DFT results

zinc-blende InP (F-43m) (on the r2SCAN+rVV10 structure) was studied in CAM-B3LYP, where its calculated smallest direct band-gap energy Eg,dir equals 3.71 eV. Experiment gives it a band gap of 1.35 eV (sphalerite, at Γ).